DFT results

crystal, symmetry, system, theory, remark, result
chalcopyrite MgGeP2, -, -, "an independent-particle absorption spectrum (r2SCAN, shifted to HSE06's gap)", -, computed height of the onset of absorption above the band gap 0.65 eV
HgAg2O2, P43212, "gap: HSE06, wavelength: 1550, thickness: 500", "an independent-particle absorption spectrum (r2SCAN, shifted to HSE06's gap)", -, computed height of the onset of absorption above the band gap 0.79 eV; refractive index at 1550 nm 2.59; birefringence at 1550 nm 0.183
BaBiO(BO3), Pnma, -, "an independent-particle absorption spectrum (r2SCAN, shifted to HSE06's gap)", -, computed height of the onset of absorption above the band gap 0.29 eV; birefringence at 589 nm 0.113; refractive index at 589 nm 1.97
CuMnO2, C2/m, "gap: HSE06, wavelength: 589, thickness: 50", "an independent-particle absorption spectrum (r2SCAN+U, shifted to HSE06's gap)", -, computed height of the onset of absorption above the band gap 0.44 eV; refractive index at 589 nm 2.63; birefringence at 589 nm 0.549
Hg2GeSiP4, I-4, "gap: HSE06, wavelength: 589, thickness: 500", "an independent-particle absorption spectrum (r2SCAN, shifted to HSE06's gap)", -, computed height of the onset of absorption above the band gap 0.24 eV; refractive index at 589 nm 4.24; birefringence at 589 nm 0.085
LaScB2O6, R-3, -, "an independent-particle absorption spectrum (r2SCAN, shifted to HSE06's gap)", -, computed height of the onset of absorption above the band gap 0.01 eV; birefringence at 589 nm 0.059; refractive index at 589 nm 1.82
Pb(C3H2O2N3)Br·H2O, Pna21, -, "an independent-particle absorption spectrum (r2SCAN, shifted to HSE06's gap)", -, computed height of the onset of absorption above the band gap 0.12 eV; birefringence at 589 nm 0.115; refractive index at 589 nm 1.84
AlSiTe3, P-31m, -, "an independent-particle absorption spectrum (r2SCAN, shifted to HSE06's gap)", -, computed height of the onset of absorption above the band gap 0.47 eV; birefringence at 589 nm 0.733; refractive index at 589 nm 3.91
GaMgCuSe3, Cm, -, "an independent-particle absorption spectrum (r2SCAN+rVV10, shifted to HSE06's gap)", -, computed height of the onset of absorption above the band gap 0.12 eV; birefringence at 589 nm 0.405; refractive index at 589 nm 2.75
Bi3AsTe6, R3m, -, "an independent-particle absorption spectrum (r2SCAN, shifted to HSE06's gap)", -, computed height of the onset of absorption above the band gap 0.18 eV; birefringence at 589 nm 0.124; refractive index at 589 nm 6.82
ZrSnO4, P2/c, -, "an independent-particle absorption spectrum (r2SCAN, shifted to HSE06's gap)", -, computed height of the onset of absorption above the band gap 0.18 eV; birefringence at 589 nm 0.063; refractive index at 589 nm 2.04
CdAg2SiTe4, I-4, -, "an independent-particle absorption spectrum (r2SCAN, shifted to HSE06's gap)", -, computed height of the onset of absorption above the band gap 0.06 eV; birefringence at 589 nm 0.019; refractive index at 589 nm 3.48
Pb2OF2, P42/nmc, -, "an independent-particle absorption spectrum (r2SCAN, shifted to HSE06's gap)", -, computed height of the onset of absorption above the band gap 0.25 eV; birefringence at 589 nm 0.023; refractive index at 589 nm 2.07
V3K2O8 fresnoite, -, "gap: own, wavelength: 589, thickness: 100", r2SCAN+U, -, computed height of the onset of absorption above the band gap 0.10 eV; computed Kane energy of the transition across the least direct gap 0.00 eV; refractive index at 589 nm 2.02; birefringence at 589 nm 0.098
LaCu3Cr4O12, Im-3, -, r2SCAN+U, -, computed height of the onset of absorption above the band gap 0.15 eV; birefringence at 589 nm 0.000; refractive index at 589 nm 2.32
Y2O2Se, P-3m1, -, "an independent-particle absorption spectrum (r2SCAN, shifted to HSE06's gap)", -, computed height of the onset of absorption above the band gap 0.89 eV; birefringence at 589 nm 0.038; refractive index at 589 nm 2.31
EuNd2S4, I-42d, -, "an independent-particle absorption spectrum (r2SCAN, shifted to HSE06's gap)", 4f levels left out, computed height of the onset of absorption above the band gap 0.08 eV; birefringence at 589 nm 0.222; refractive index at 589 nm 3.28
VCa2O3, P-3m1, "gap: own, wavelength: 413, thickness: 200", r2SCAN+U, -, computed height of the onset of absorption above the band gap 0.41 eV; computed Kane energy of the transition across the least direct gap 0.03 eV; refractive index at 413 nm 2.65; birefringence at 413 nm 0.569
Cd8Te7S, F-43m, -, "an independent-particle absorption spectrum (r2SCAN, shifted to HSE06's gap)", -, computed height of the onset of absorption above the band gap 0.03 eV
MnBaPF, P4/nmm, "gap: HSE06, wavelength: 248, thickness: 500", "an independent-particle absorption spectrum (r2SCAN, shifted to HSE06's gap)", -, computed height of the onset of absorption above the band gap 0.01 eV; refractive index at 248 nm 2.42; birefringence at 248 nm 0.413
AuPS4, P-1, -, "an independent-particle absorption spectrum (r2SCAN, shifted to HSE06's gap)", -, computed height of the onset of absorption above the band gap 0.50 eV; birefringence at 589 nm 1.030; refractive index at 589 nm 2.80
ZrCaGeO5, P-1, -, "an independent-particle absorption spectrum (r2SCAN, shifted to HSE06's gap)", -, computed height of the onset of absorption above the band gap 0.22 eV; birefringence at 589 nm 0.083; refractive index at 589 nm 1.88
Sr2GaTaO6, I4/m, "gap: HSE06, wavelength: 589, thickness: 500", "an independent-particle absorption spectrum (r2SCAN, shifted to HSE06's gap)", -, computed height of the onset of absorption above the band gap 0.20 eV; refractive index at 589 nm 2.02; birefringence at 589 nm 0.007
ordered In1.5Ga0.5O3, R-3, -, "an independent-particle absorption spectrum (r2SCAN+rVV10, shifted to HSE06's gap)", -, computed height of the onset of absorption above the band gap 0.56 eV; birefringence at 589 nm 0.020; refractive index at 589 nm 2.02
HgTl2SiSe4, I-42m, "gap: own, wavelength: 589, thickness: 500", r2SCAN meta-GGA, -, computed height of the onset of absorption above the band gap 0.57 eV; computed Kane energy of the transition across the least direct gap 0.00 eV; refractive index at 589 nm 3.32; birefringence at 589 nm 0.009
dolomite-type SrSnB2O6, -, -, "an independent-particle absorption spectrum (r2SCAN, shifted to HSE06's gap)", -, computed height of the onset of absorption above the band gap 0.55 eV; birefringence at 589 nm 0.069; refractive index at 589 nm 1.72
CdHg2Te2S, Cmc21, -, "an independent-particle absorption spectrum (r2SCAN, shifted to HSE06's gap)", -, computed height of the onset of absorption above the band gap 0.06 eV; birefringence at 589 nm 0.035; refractive index at 589 nm 3.12
ordered ZnSe0.2S0.8, I-4, -, "an independent-particle absorption spectrum (r2SCAN, shifted to HSE06's gap)", -, computed height of the onset of absorption above the band gap 0.03 eV; birefringence at 589 nm 0.001; refractive index at 589 nm 2.42
chalcopyrite MgGeAs2, -, -, "an independent-particle absorption spectrum (r2SCAN+rVV10, shifted to HSE06's gap)", -, computed height of the onset of absorption above the band gap 0.21 eV; birefringence at 589 nm 0.162; refractive index at 589 nm 3.87
SrCu2O2, I41/amd, -, "an independent-particle absorption spectrum (r2SCAN+rVV10, shifted to HSE06's gap)", -, computed height of the onset of absorption above the band gap 0.02 eV; birefringence at 589 nm 0.087; refractive index at 589 nm 2.37
MgP2, Pna21, "gap: HSE06, wavelength: 589, thickness: 500", "an independent-particle absorption spectrum (r2SCAN, shifted to HSE06's gap)", -, computed height of the onset of absorption above the band gap 0.28 eV; refractive index at 589 nm 2.88; birefringence at 589 nm 0.297
Sc2S3, Fddd, -, "an independent-particle absorption spectrum (r2SCAN, shifted to HSE06's gap)", -, computed height of the onset of absorption above the band gap 0.81 eV; birefringence at 589 nm 0.007; refractive index at 589 nm 2.87